Calculated properties

| Compound | Symmetry | Theory | Result |
|---|---|---|---|
| FeBaP | P4/nmm | r2SCAN+rVV10 | volume scaling exponent of the magnetic moment 0.45; inverse volume compressibility 30.9 GPa |
| Ga6Zn6Y | Immm | r²SCAN | incompressibility 77 GPa |